Calculated properties

Calculations on NbSe2IBr in P-1 with r2SCAN+SOC (remark: doubtful: it includes the strain energy of another functional's geometry) yield an E_form of -0.87 eV/atom. Calculations on ScCdAlO4 in R3m with rVV10 (remark: doubtful: it includes the strain energy of another functional's geometry) yield an E_form of -2.77 eV/atom. Calculations on Cd8SSe7 in P3m1 with PET-OMAD-S (machine-learned potential) yield an E_form of -0.57 eV/atom. Calculations on Mg2Sn2GeO8 in C2 with mBEEF yield an E_form of -2.17 eV/atom.